Simulation summary

Calculations on an interstitial O2 molecule in amorphous Ga-Zn oxide (Ga:Zn = 5:1) with HSE06 (relaxed in HSE06) (remark: a learned potential made the glass; not checked against measurements, and a related check on crystals missed) yield a (0/-2) transition level SD over void-adjacent sites of 0.11 eV, a (0/-1) transition level SD over void-adjacent sites of 0.23 eV and a (-1/-2) transition level SD over void-adjacent sites of 0.15 eV.